PBEsol ΔSCF on r2SCAN+rVV10 geometries predicts that an F atom (in C5HF6O2; bonded to C; one of 6 alike) of reacted hexafluoroacetylacetone (enol) (split into C5HF6O2 (on Zr) and H (on O)) on bare monoclinic ZrO2(-111) (coverage 0.75 per nm²) (remark: not checked against measurements; other products may be lower) has a chemical shift ΔE_b of the F 1s photoelectron line against C-bonded F (1.34 Å from its heavy-atom neighbour) in hexafluoroacetylacetone vapour of -1.42 eV.
RPBE on rescaled rev-vdW-DF2 geometries gives a substitutional Mo impurity at a lattice site 1.9 Å beneath the (100) surface of Pd (remark: the same calculation in rev-vdW-DF2 missed its lab check on pure metals) a Mo-for-Pd substitution energy vs. solid molybdenum and palladium of -1.27 eV and a segregation energy E_seg with respect to the same type of site at a depth of 3.9 Å (negative if this site is favoured) of -0.11 eV.
LAK with a full core hole on r2SCAN geometries gives an O atom (neighbours Ga at 1.82 Å (which has 4 O), In at 2.08 Å (5 O), In at 2.18 Å (5 O)) in amorphous InGaZnO4 with a low mass density of 4.75 g cm⁻³ (defect-free, quenched sample 1, 1 eV broadening, energy scale calibrated to ZnO's measured peak) (remark: not checked against measurements; a learned potential made the glass) a σ_peak (O K-edge absorption, 1st of 4 peaks) of 0.79 Mb, an O K-edge XANES peak height (absolute cross section, 2nd of 4 peaks) of 0.93 Mb, a σ_peak (O K-edge XAS, peak 3 of 4) of 0.64 Mb and a σ_peak (O K-edge, peak 4 of 4) of 0.54 Mb.
rev-vdW-DF2 gives the reaction RhCp(CO)2* + O* → RhCp(CO)* + CO2* on Rh(111) precovered with 5.1 O per nm² (1.57 nm² cell) (remark: this method missed its lab check on clean surfaces' barriers; the barrier may be too high, as the path starts above the reactants' lowest state; the clean surface's cell may differ in width) a change in transition-state energy from the clean surface, with both energies relative to the gas of 1.06 eV.
LC-ωPBE-D3(BJ)/SMD//B3LYP-D4 with no outer waters and a literature proton hydration energy gives the dissociation equilibrium [Al(C2H5NO2)(OH)(H2O)4]²⁺ ⇄ H⁺ + [Al(C2H4NO2)(OH)(H2O)3]⁺ + H2O in aqueous medium (ligand, in any protonation state: glycinate) (remark: the same calculation in ωB97M-V/SMD missed its lab check; the method's mean absolute error on like measurements is 4.1 log units) an ionisation constant pKa at 25 °C of 0.0.
CCSD(T)//ωB97X-D3(BJ) gives the gas-phase electron-impact dissociative ionization e + RuH2(CO) → RuH(CO)⁺ + H + 2e (remark: not checked against measurements) a 0 K thermochemical threshold energy of 11.02 eV.
B2GP-PLYP-D3(BJ)//ωB97X-D3(BJ) predicts that the gas-phase dissociative ionization e⁻ + MgEtCl → MgCl⁺ + C2H5 + 2 e⁻ (remark: not checked against measurements) has a 0 K thermochemical threshold energy of 10.09 eV.
r2SCAN gives an In atom (neighbours O at 2.14, 2.20, 2.21, 2.29 and 2.34 Å; H at 1.81 Å; nearest metal Zn at 2.96 Å; 1.81 Å from the defect) at interstitial H (charge -1; as H on metal; nearest metals In at 1.8 Å, In at 2.3 Å, In at 2.4 Å, Zn at 2.7 Å and In at 3.4 Å) in a-InGaZnO (In:Ga:Zn = 5:1:3) (remark: such values missed their lab check, which had only other elements; a learned potential made the glass; usually not the lowest form at this charge; includes a lasting rearrangement of the glass; the sign means little, as η is near 1) a C_Q(¹¹⁵In) of 205 MHz and an EFG tensor asymmetry of 0.92.